Computed values

Task: estimate the PBE0-D3(BJ) result for gaseous V(vinyl)4.
Answer: V-C bond distance, center to ligand 1.997 angstrom, central V atomic charge from intrinsic atomic orbitals 1.27 e and atoms-in-molecules (AIM) charge of the central V atom 1.76 e

Task: estimate the PBE0-D3(BJ) result for gaseous V(vinyl)Cl3.
Answer: V-C bond distance, center to ligand 1.957 angstrom, shortest V-Cl bond length (center to ligand) 2.134 angstrom, maximum centre–ligand V–Cl bond distance 2.151 angstrom, central V atomic charge from intrinsic atomic orbitals 1.19 e and atoms-in-molecules (AIM) charge of the central V atom 1.82 e

Q: What does PBE0-D3(BJ) give for gaseous VCp2?
A: The V-C bond distance, center to ligand is 2.267 angstrom, the central V atomic charge from intrinsic atomic orbitals is 1.01 e and the atoms-in-molecules (AIM) charge of the central V atom is 1.24 e.

Q: What does PBE0-D3(BJ) give for gaseous VEt4?
A: The V-C bond distance, center to ligand is 2.012 angstrom, the central V atomic charge from intrinsic atomic orbitals is 1.29 e and the atoms-in-molecules (AIM) charge of the central V atom is 1.69 e.